Simulation summary

gas-phase dissociation SiMe(NCO) → Si(NCO) + CH3 | ωB97M-V//ωB97X-D3(BJ) (remark: not checked against measurements) | bond dissociation energy at 0 K 3.18 eV
gas-phase dissociation MoCl3(NMe2) → MoCl3 + NMe2 | PBE0-D3(BJ)//ωB97X-D3(BJ) (remark: not checked against measurements) | bond dissociation energy at 0 K 2.80 eV
gas-phase dissociation SiMe3(iPr) → SiMe2(iPr) + CH3 | CCSD(T)//ωB97X-D3(BJ) (remark: not checked against measurements) | bond dissociation energy at 0 K 3.94 eV
the gas-phase dissociation tBuCHO → CH3C(CH2)(CH3)CHO + H, parent molecule: 2,2-dimethylpropanal | CCSD(T)//ωB97X-D3(BJ) (remark: not checked against measurements) | bond dissociation energy at 0 K 4.31 eV
unimolecular decomposition of ReCl2(g) to ReCl(g) and Cl(g) | CCSD(T)//ωB97X-D3(BJ) (remark: not checked against measurements; includes a large, rough spin-orbit shift; a ground state's spin is unsure) | bond dissociation energy at 0 K 4.42 eV
unimolecular decomposition of IrCl(CO)(g) to Ir(CO)(g) and Cl(g) | B2GP-PLYP-D3(BJ)//ωB97X-D3(BJ) (remark: not checked against measurements) | bond dissociation energy at 0 K 3.26 eV
the gas-phase dissociation WCp2 → WCp + Cp | B2GP-PLYP-D3(BJ)//ωB97X-D3(BJ) (remark: not checked against measurements; a ground state's spin is unsure; a structure keeps a stray imaginary mode) | bond dissociation energy at 0 K 6.11 eV
unimolecular decomposition of NClBr(g) to NBr(g) and Cl(g) | PBE0-D3(BJ)//ωB97X-D3(BJ) (remark: not checked against measurements) | bond dissociation energy at 0 K 2.13 eV
gas-phase dissociation Fe(acac)2 → Fe(acac) + acac, acac: acetylacetonato | PBE0-D3(BJ)//ωB97X-D3(BJ) (remark: not checked against measurements; a ground state's spin is unsure) | bond dissociation energy at 0 K 4.79 eV
unimolecular decomposition of CH2FO(g) to HCOF(g) and H(g), parent molecule: fluoromethoxy radical | r2SCAN-D4//ωB97X-D3(BJ) (remark: not checked against measurements) | bond dissociation energy at 0 K 0.60 eV
the gas-phase dissociation IrCl2 → IrCl + Cl | CCSD(T)//ωB97X-D3(BJ) (remark: not checked against measurements) | bond dissociation energy at 0 K 3.96 eV
unimolecular decomposition of CFCl2Br(g) to CCl2Br(g) and F(g) | ωB97M-V//ωB97X-D3(BJ) (remark: not checked against measurements) | bond dissociation energy at 0 K 4.52 eV